crystal, symmetry, case, functional, remark, result
hcp Ru, P63/mmc, "Ni migration by the vacancy mechanism, path: the lowest for long-range travel, on Ru's site, paired with a vacancy of Ru", RPBE, a rival form or path lies close; the same calculation in PBEsol missed its lab check, lowest principal value of the saddle's elastic dipole less the ground state's orientation average (positive if it expands the crystal) -0.5 eV; middle principal value of the saddle's elastic dipole less the ground state's orientation average (positive if it expands the crystal) 0.3 eV; highest principal value of the saddle's elastic dipole less the ground state's orientation average (positive if it expands the crystal) 10.6 eV
"In-Ga-Zn oxide (amorphous, 4:1:1 metal atomic ratio)", -, "O atom (bonded to 2 In and 2 Zn; 3.11 Å from the defect) at an O vacancy (charge +2; the missing O was bonded to 1 In, 1 Ga and 2 Zn; nearest metals In at 2.3 Å, Zn at 2.4 Å, Zn at 2.5 Å, Ga at 3.1 Å and Zn at 3.2 Å)", DFT (r2SCAN), "not checked against measurements; a learned potential made the glass; includes a lasting rearrangement of the glass; without the cell's charged background, about 0.2 eV higher per unit of positive charge; with the core hole its sign may differ", initial-state O 1s binding-energy shift (relative to its element's mean in the defect-free film) 0.47 eV; initial-state O 1s binding-energy shift (relative to the same atom without the defect) 0.14 eV
aqueous oxidation of the Si-As bond of SiH2(OH)-AsH2 (a cluster model of arsenic-doped silicon) by H2O2, -, "reactants plus 3 explicit H2O, etchant conc. 1 M, multistep oxidative route", ωB97M-V/SMD//B3LYP-D4, this method missed its lab check, "electronic energy of the reactant complex relative to the separated reactants -30.8 kJ/mol; electronic energy of the first transition state relative to the separated reactants (Si-O forms and H transfer) 22.1 kJ/mol; electronic energy of the intermediate relative to the separated reactants (adduct) 18.6 kJ/mol; electronic energy of the second transition state relative to the separated reactants (As-O forms, Si-As breaks, O-O breaks and 2 H transfers) 50.7 kJ/mol; electronic energy of the product complex relative to the separated reactants -429.4 kJ/mol"
"Si0.5Ge0.5(100)-(2×1), with one H on each dimer atom", -, "Mo(CO)6 adsorbed, 1.22 nm² cell", transition-state theory on optB88-vdW//r2SCAN+rVV10, not checked against measurements; one random arrangement of the alloy, log10 of the rate constant of molecular desorption in s⁻¹ (150 °C) 11.5; log10 of the rate constant of molecular desorption in s⁻¹ (250 °C) 12.5